DFT results

The reaction SiH2(g) + Cl* → SiH2Cl* (insertion in a surface bond) at a surface Si atom on Cl-covered Si(110) (1.25 nm² cell) was studied in HSE06-D3(BJ)//r2SCAN+rVV10 with a CCSD(T) cluster correction (remark: not checked against measurements; includes the strain of a crowded layer), where its forward reaction barrier from the adsorbed state equals 0.47 eV and its reverse reaction barrier equals 2.58 eV.
The reaction Si-CH3 + NH3 → Si-NH2 + CH4 of one molecule with one Si-CH3 bond in porous organosilicate glass (SiCOH) with two methyl groups to three Si (modelled as Si27C18O45H54) (at the bond with the lowest transition state found) was studied in r2SCAN on r2SCAN+rVV10 geometries (remark: barely checked against measurements; the glass is a bond-switching model; probably about 0.2 eV too low, to judge by coupled cluster on molecules), where its transition-state energy above the molecule's lowest state beside the bond equals 2.36 eV.